First-principles data

Formula	Space group	Method	Result
InZn$_2$SbO$_6$	R3	r2SCAN	m$_e$* 0.24 mₑ
C$_8$H$_6$N$_6$O$_5$	P$\bar{1}$	r2SCAN+rVV10	average net Bader charge per C atom 0.41 e; average net Bader charge per H atom 0.14 e; average net Bader charge per O atom -0.61 e; average net Bader charge per N atom -0.18 e